Simulation summary

## trigonal mercury zinc fluoride (HgZnF₃) (space group #162)
HSE06 results
theoretical direct gap E_g^dir: 3.80 eV

## monoclinic lithium cobalt rhodium sulfide (Li₂CoRhS₄) (space group #10)
HSE06 results
theoretical direct gap E_g^dir: 2.11 eV

## tetragonal actinium zinc oxide (Ac₂ZnO₄) (space group #139)
HSE06 results
theoretical direct gap E_g^dir: 4.32 eV

## orthorhombic perovskite lanthanum gallate
HSE06 results
theoretical direct gap E_g^dir: 5.56 eV
crystal density: 7.22 g/cm³
energy above the convex hull of competing phases: 14 meV per atom
measured: band gap = 4.4 eV (orthorhombic perovskite), density = 7.208 g/cm³ (perovskite, from unit-cell volume)

## trigonal rubidium aluminum molybdate (RbAlMo₂O₈) (space group #164)
HSE06 results
theoretical direct gap E_g^dir: 5.42 eV

## ThZnP2 (space group P3m1)
r2SCAN results
theoretical direct gap E_g^dir: 1.30 eV

## monoclinic calcium magnesium zirconium nitride (CaMgZr₂N₄) (space group #10)
HSE06 results
theoretical direct gap E_g^dir: 1.68 eV

## K3P11 (space group R32)
HSE06 results
theoretical direct gap E_g^dir: 2.65 eV

## orthorhombic barium tin sulfide (BaSn₂S₅) (space group #56)
HSE06 results
theoretical direct gap E_g^dir: 2.56 eV

## orthorhombic stannous sulfate (SnSO₄) (space group #62)
HSE06 results
theoretical direct gap E_g^dir: 5.47 eV

## orthorhombic SrSbF₅ (space group #57)
HSE06 results
theoretical direct gap E_g^dir: 6.32 eV

## orthorhombic Sc₃IF₈ (space group #38)
HSE06 results
theoretical direct gap E_g^dir: 3.59 eV